Computed values

formula & symmetry & case & method & remark & thermopower S with 1e+18 carriers/cm³ at 900 K [μV/K] & thermopower S with 1e+19 carriers/cm³ at 900 K [μV/K] & thermopower S with 1e+20 carriers/cm³ at 900 K [μV/K] & thermopower S with 1e+21 carriers/cm³ at 900 K [μV/K] \\
\hline
GeP2S6 & R3, no. 146 & free holes & r2SCAN + SOC & The undoped crystal's own electrons and holes change the coefficient by 10 μV/K or more up to 10¹⁸ per cm³ at 900 K, and the second set's often at heavier doping and lower temperature too. Those values hang on the gap, and on giving electrons and holes the same relaxation time. r2SCAN usually makes a gap too narrow. HSE06 gives these bands a gap of 1.79 eV & 570 & 620 & 426 & 226 \\